Computed values

NaCdSb (space group Pnma), +1.6% isotropic strain within the (001) plane
functional: DFT (PBEsol)
maximum first-shell Cd–neighbour separation r_max: 2.976 Å
out-of-plane strain ε⊥ for the (001) orientation: -1.316 %